DFT results

cubic inverse perovskite Ca3GeO, point defect S_O, 1 of 8 replaced by HSE => a 4.785 angstrom, average of the 6 shortest interatomic distances from the doping site 2.555 angstrom, ΔV_atom/V_atom 4.374 %
TiPd2 (I4/mmm), Li substituting for Pd, 1 in 18 by r²SCAN => a 3.249 angstrom, lattice constant c 8.627 angstrom, average of the 14 shortest interatomic distances from the doping site 2.873 angstrom, ΔV_atom/V_atom -0.311 %
ZrTiPd (I4mm), point defect Hf_Ti, 1 of 9 replaced by r²SCAN => a 3.205 angstrom, lattice constant c 10.63 angstrom, average of the 13 shortest interatomic distances from the doping site 3.035 angstrom, ΔV_atom/V_atom 1.020 %
Sr7H12Cl2 (P-6), K substituting for Sr (3-fold site), 1 in 14 by r²SCAN => a 9.996 angstrom, lattice constant c 3.954 angstrom, average of the 3 shortest interatomic distances from the doping site 2.533 angstrom, ΔV_atom/V_atom 1.091 %
chalcopyrite AgInSe2 (I-42d), Ir substituting for Ag, 1 in 8 by r²SCAN => a 6.120 angstrom, lattice constant c 11.89 angstrom, average of the 4 shortest interatomic distances from the doping site 2.430 angstrom, ΔV_atom/V_atom -0.867 %
ZrAu (P4/nmm), Pd substituting for Au, 1 in 16 by r²SCAN => a 3.533 angstrom, lattice constant c 6.359 angstrom, average of the 14 shortest interatomic distances from the doping site 3.117 angstrom, ΔV_atom/V_atom -0.374 %
titanium(III) oxide (Ti2O3) (Immm), point defect Zr_Ti, with 7.14% zirconium by r²SCAN => a 2.989 angstrom, cell length b 3.946 angstrom, lattice constant c 9.101 angstrom, average of the 6 shortest interatomic distances from the doping site 2.100 angstrom, ΔV_atom/V_atom 2.216 %
GeSiN2O (Pc), P substituting for N (site 1 of 4), 1 in 16 by HSE => a 5.167 angstrom, cell length b 8.286 angstrom, lattice constant c 5.667 angstrom, average of the 3 shortest interatomic distances from the doping site 2.165 angstrom, ΔV_atom/V_atom 3.376 %
HfZrPtS6 (P3m1), point defect As_S (site 5 of 6), 1 of 24 replaced by r2SCAN+D3(BJ) => a 3.625 angstrom, lattice constant c 16.79 angstrom, average of the 3 shortest interatomic distances from the doping site 2.447 angstrom, ΔV_atom/V_atom 0.185 %
Ca2Mg6Y (P6/mmm) by r²SCAN => a 9.142 angstrom, lattice constant c 3.481 angstrom, mass density 2.075 g/cm3, average nearest-neighbor distance 3.167 angstrom, minimum nearest-neighbour distance 3.011 angstrom
Ta4Ru3Al (P4/mmm) by r²SCAN => a 3.013 angstrom, lattice constant c 14.20 angstrom, mass density 13.58 g/cm3, average nearest-neighbor distance 2.732 angstrom, minimum nearest-neighbour distance 2.641 angstrom
TiClI2 (Ama2), point defect Hf_Ti, 1 of 8 replaced by r2SCAN+rVV10 (remark: doubtful: the cells may differ in a second way, such as a distortion that only some of them made, so their differences needn't come from the stated change) => a 6.355 angstrom, cell length b 7.060 angstrom, lattice constant c 12.00 angstrom, ΔV_atom/V_atom 1.065 %
ordered HfTa0.5Nb1.5C3 (P-3m1) by r²SCAN => a 3.198 angstrom, lattice constant c 15.71 angstrom
delafossite silver gallium oxide (R-3m), point defect Br_O, 1 of 14 replaced by r²SCAN => a 3.023 angstrom, lattice constant c 19.53 angstrom, average of the 4 shortest interatomic distances from the doping site 2.504 angstrom, ΔV_atom/V_atom 7.043 %
Ga6PAs4Sb (Cm) by r²SCAN => a 14.99 angstrom, cell length b 4.026 angstrom, lattice constant c 9.622 angstrom
ScVFe4 (F-43m) by r²SCAN (remark: doubtful) => a 6.911 angstrom